First-principles data

At the r2SCAN+rVV10 level, ScAs(100) [Fm-3m] on CdGeAs$_2$(100) [I-42d] shows a d$_{min}$ (film–substrate) of 2.38 angstrom and an interface dipole potential step ΔV of -0.231 eV.

At the r2SCAN+rVV10 level, SrTiO$_3$(110) [Pm-3m] on AlAs(110) [F-43m] shows a W$_{sep}$ of 1.70 J m⁻², a d$_{min}$ (film–substrate) of 1.81 angstrom and an interface dipole potential step ΔV of -1.94 eV.

According to HSE06 with spin–orbit coupling, AlAsSb (Sb fraction 0.1875)/InP, (001) orientation, at the in-plane lattice constant of In$_{0.5}$Al$_{0.5}$As has a conduction-band offset (InP minus AlAs$_{0.8125}$Sb$_{0.1875}$) of -0.364 eV, a valence-band offset (AlAs$_{0.8125}$Sb$_{0.1875}$ minus InP) of 0.250 eV, a theoretical band gap E$_g$ of AlAs$_{0.8125}$Sb$_{0.1875}$ of 1.50 eV and a theoretical band gap E$_g$ of InP of 1.39 eV.

According to HSE06 with spin–orbit coupling, MgSe/InP, (110) orientation, at the in-plane lattice constant of InP (remark: this method failed a lab check: barrier for electrons) has a conduction-band offset (InP minus MgSe) of -0.768 eV.

According to r2SCAN+rVV10 with HSE06 band edges, the ScNiSb(100) [F-43m]/Ga$_2$O$_3$(100) [C2/m] heterojunction has a valence-band offset (ScNiSb minus Ga$_2$O$_3$) of 3.87 eV and a conduction-band offset (ScNiSb minus Ga$_2$O$_3$) of 0.0605 eV.

At the r2SCAN+rVV10 level, Ru$_2$B$_3$(10-12) [P6$_3$/mmc] on CdS(10-10) [P6$_3$mc] shows a d$_{min}$ (film–substrate) of 1.91 angstrom and an interface dipole potential step ΔV of 0.00897 eV.

At the HSE06 with spin–orbit coupling level, In0.5625Al0.4375As0.3125Sb0.6875/In0.5625Al0.4375Sb on In0.5625Al0.4375As0.3125Sb0.6875(001) shows a conduction-band offset (In$_{0.5625}$Al$_{0.4375}$Sb minus In$_{0.5625}$Al$_{0.4375}$As$_{0.3125}$Sb$_{0.6875}$) of 0.345 eV, a valence-band offset (In$_{0.5625}$Al$_{0.4375}$As$_{0.3125}$Sb$_{0.6875}$ minus In$_{0.5625}$Al$_{0.4375}$Sb) of -0.207 eV, a theoretical band gap E$_g$ of In$_{0.5625}$Al$_{0.4375}$As$_{0.3125}$Sb$_{0.6875}$ of 0.799 eV and a theoretical band gap E$_g$ of In$_{0.5625}$Al$_{0.4375}$Sb of 0.937 eV.

At the r2SCAN+rVV10 level, R-3m PtCoO2(0001) on Pnma Ca2Sn(100) (remark: this method failed a lab check: work of separation) shows a W$_{sep}$ of 4.11 J m⁻².

According to r2SCAN+rVV10 with HSE06 band edges, R-3m Sb2Te3(0001) on P63mc CdSe(0001)A has a valence-band offset (Sb$_2$Te$_3$ minus CdSe) of 0.437 eV and a conduction-band offset (Sb$_2$Te$_3$ minus CdSe) of -0.809 eV.

According to r2SCAN+rVV10, I4/mmm In(101) on Cmcm SrSn(010) has a W$_{sep}$ of 1.03 J m⁻², a d$_{min}$ (film–substrate) of 3.03 angstrom and a CPD of 1.86 eV.

According to r2SCAN+rVV10, AuI(001) [P4$_2$/ncm] on CuInSe$_2$(110) [I-42d] has a W$_{sep}$ of 0.191 J m⁻², a d$_{min}$ (film–substrate) of 3.46 angstrom and an interface dipole potential step ΔV of -0.0972 eV.

At the r2SCAN+rVV10 level, Ca$_3$GeO(121) [Imma] on CaF$_2$(110) [Fm-3m] shows a W$_{sep}$ of 1.14 J m⁻², a d$_{min}$ (film–substrate) of 2.23 angstrom and an interface dipole potential step ΔV of 0.901 eV.